Simulation summary

Compound	System	Theory	Remark	Energy of the +1/-1 transition level relative to the valence-band edge of In0.5Ga0.5As [eV]	Energy of the 0/-1 transition level relative to the valence-band edge of In0.5Ga0.5As [eV]
H interstitial near the Al2O3/In0.5Ga0.5As(110) interface	0.1 Å into the amorphous Al2O3 from interface 2, the lower (110) face of In0.5Ga0.5As against Al2O3, bonded to 1 As at charge +1, bonded to 1 As at charge -1	r2SCAN	one site in one model; one charge is only metastable; not converged with the cell's size; the same calculation in HSE06 missed its lab check	0.20	-0.66